Computed values

Task: estimate the DFT-HSE06 result for Si on N's site next to interstitial H in beta-Si3N4 (space group P63/m) (on the N site with 3 Si neighbours at a mean 1.73 Å, net spin 0 μB at charge +2 and 1 μB at charge +1, in a metastable form at charge +1) (remark: one charge is never the lowest (negative U); the pair isn't bound at some charges).
Answer: mass-weighted structural difference ΔQ = (Σ m$_{i}$ ΔR_i²)^½ between charge states +2 and +1 2.07 amu^½ Å and largest atomic displacement between the +2 and +1 charge states 0.30 Å

Q: What does HSE06-D3(BJ)//r²SCAN+rVV10 with a CCSD(T) cluster correction give for the etch step (*O)3SiF + H2O(g) → (*O)2SiF(OH) + *OH (H2O breaking the Si-O back bond) on a-SiO$_{2}$ (4.1 F/nm²) (Si site with initial bond lengths Si-F 1.56 Å and Si-O 1.61, 1.62, 1.64 Å, breaking the 1.62 Å bond, 1.45 nm² cell) (remark: not checked against measurements; one patch of a glass that a learned potential made; one site of one small amorphous model; the surface is metastable, as it has a lower form)?
A: The pre-reaction adsorption energy (negative = favorable) is -0.24 eV and the reaction energy from separated reactants to product is -0.97 eV.

Q: What does DFT-r2SCAN give for tetragonal Al$_{3}$Ta (space group No. 139) (D0₂₂-type, tensile strain along [111] with all other stress components relaxed) (remark: past the first instability in r2SCAN)?
A: The tensile stress (true) at 15% extension is 22.0 GPa, the tensile stress (true) at 17.5% extension is 22.4 GPa, the tensile stress (true) at 20% extension is 22.6 GPa, the tensile stress (true) at 22.5% extension is 23.0 GPa, the tensile stress (true) at 25% extension is 23.1 GPa and the tensile stress (true) at 27.5% extension is 22.8 GPa.

Task: estimate the DFT-HSE06 result for the ($\mathrm{O_{i}}$–$\mathrm{H_{i}}$) defect complex in bixbyite In$_{2}$O$_{3}$ (space group No. 206) (N↑ − N↓ equivalent to 1 μB at q = +2 and 0 μB at q = +1, higher-lying local minimum at q = +1) (remark: the pair isn't bound at some charges; such energies were too low in their lab check).
Answer: vertical emission energy for recombination of a conduction band electron with the defect in charge state +2 0.39 eV

Q: What does CCSD(T)//ωB97X-D3(BJ) give for the gas-phase dissociation GaMe(Me-amd) → Ga(Me-amd) + CH3 (Me-amd: N,N'-dimethylacetamidinato) (remark: not checked against measurements)?
A: The bond dissociation energy D_0 is 1.29 eV.

Q: What does r²SCAN+rVV10 on rev-vdW-DF2 geometries give for an ordered monolayer of the alcohol C12H26O (R-OH → RO* + H*, R = dodecyl, H* on a surface anion) on pristine α-Al$_{2}$O$_{3}$(1$\bar{1}$02) (remark: this kind of calculation missed its lab check)?
A: The optimal packing density in terms of energy per molecule, comparing 2.74 and 4.11 is 4.11 molecules/nm².

Task: estimate the r²SCAN+rVV10 result for polar o-Hf$_{0.5}$Zr$_{0.5}$O$_{2}$ with 12.5% of the cations replaced by Ce (in-plane lattice fixed to the polar phase's (001) plane at -2% biaxial strain, most stable orientation of this phase, one Hf$_{14}$Zr$_{14}$Ce$_{4}$O$_{64}$ special quasirandom structure) (remark: not checked against measurements).
Answer: smallest pseudocubic lattice constant 4.991 Å, intermediate axis length of the pseudocubic unit cell 5.183 Å and max(a$_{pc}$, b$_{pc}$, c$_{pc}$) 5.313 Å

Q: What does PBEsol on r²SCAN geometries give for Bi on Si's site in NbSi2 (space group P6222) (remark: not checked against measurements)?
A: The defect formation energy of dissolved Bi, chemical potentials fixed by bulk Bi and bulk Si is 2.90 eV.

Q: What does DD-PBE0 on HSE06 geometries give for the ($\mathrm{H_{i}}$–$\mathrm{B_{Si}}$) defect complex in zircon-type HfO$_{4}$Si (charge -1, spin 1/2, about C1 symmetry, nucleus: O with 1 B at 1.44 Å and 2 Hf at 2.12 to 2.26 Å, 1.44 Å from the atom with the most spin) (remark: this charge is never the stable one)?
A: The ¹⁷O isotropic hyperfine coupling constant is -39.7 MHz, the ¹⁷O dipolar hyperfine coupling T (A∥ = a$_{iso}$ + 2T) is -6.39 MHz, the electric quadrupole interaction constant eQV_zz/h of O-17 is -4.22 MHz and the site spin magnetisation (Voronoi-cell integration) is 0.044 electrons.

Q: What does transition-state theory with Eckart tunneling on PW6B95-D3(BJ)//ωB97X-D3(BJ) give for the vapor-phase conversion of RuCl4 into Ru(NH2)2Cl4 via N2H4 oxidative addition (remark: the same calculation in ωB97M-V missed its lab check on rates; a ground state's spin is unsure; spin-contaminated; needs a change of spin, so may be far slower; may be far slower at low pressure; the pair may be trapped as a complex)?
A: The log10 of the triplet-channel high-pressure limiting rate coefficient in cm³ molecule⁻¹ s⁻¹ at 100 °C is -20.5, the log10 of the triplet-channel high-pressure limiting rate coefficient in cm³ molecule⁻¹ s⁻¹ at 200 °C is -19.0, the log10 of the triplet-channel high-pressure limiting rate coefficient in cm³ molecule⁻¹ s⁻¹ at 300 °C is -18.0 and the log10 of the triplet-channel high-pressure limiting rate coefficient in cm³ molecule⁻¹ s⁻¹ at 400 °C is -17.2.

Task: estimate the DFT-PBEsol result for P_1 on Pt(100) (remark: the same calculation in r2SCAN+rVV10 missed its lab check on barriers).
Answer: E$_{d}$ (hopping, easiest direction) 1.418 eV

Q: What does r²SCAN+rVV10 give for a polar o-phase (Pca21) ZrO$_{2}$ (011) film with 8 layers of metal ions and vacuum on both sides (polar c axis, 1×2 supercell, 3 OH⁻ adsorbed on the positive surface and as many H⁺ on the negative surface per 76 Å² cell) (remark: not checked against measurements; the bare film is only metastable; it may have no barrier to the lower form; sensitive to the arrangement of H; only metastable)?
A: The shift in bulk-based ionization potential from the bare-slab value (averaged over both surfaces) is 0.42 eV.

Q: What does LAK on r²SCAN geometries give for InSb:Se (F-43m, N_Se = 4.5×10²⁰ cm⁻³, 3.12% of Sb sites) (regular array of uncharged dopant atoms, r2SCAN+rVV10-optimized cell of the undoped host, spin-orbit effects omitted) (remark: not checked against measurements; the sampled k-points may miss some valleys)?
A: The E$_{F}$ − E$_{C}$ (undoped host with the same number of electrons in jellium) is 0.859 eV.

Task: estimate the LAK on r²SCAN geometries result for a Ga atom (bonded to 4 O and 1 H; to 4 O without the defect; 1.76 Å from the defect) at an O vacancy holding two H (charge +2; as one H on metal and a hydroxyl; the missing O was bonded to 2 In and 2 Ga; nearest metals Ga at 1.8 Å, Ga at 1.9 Å, In at 2.7 Å, In at 3.2 Å and Ga at 3.5 Å) in a-InGaO (In:Ga = 2:1) (remark: such values missed their lab check; a learned potential made the glass; includes a lasting rearrangement of the glass).
Answer: ⁷¹Ga quadrupole coupling C_Q (eQV_zz/h) 14.7 MHz

Q: What does binary-encounter-Bethe (BEB) theory on G0W0 levels//ωB97X-D3(BJ) give for gaseous ScCl3(PMe3) (name: trichloro(trimethylphosphine)scandium) (remark: not checked against measurements)?
A: The maximum total electron-impact ionization cross section is 27.0 Å² and the electron energy at the ionization cross section maximum is 68 eV.

Q: What does DFT-r2SCAN give for an O atom (bonded to 3 Zn; 3.07 Å from the defect) at interstitial H (charge +1; as a hydroxyl; nearest metals Zn at 2.4 Å, Zn at 2.4 Å, Zn at 2.5 Å, In at 2.7 Å and Zn at 2.7 Å) in amorphous In-Zn oxide (In:Zn = 1:5) (remark: such values missed their lab check; a learned potential made the glass)?
A: The C_Q(¹⁷O) is 2.72 MHz and the η (EFG) is 0.49.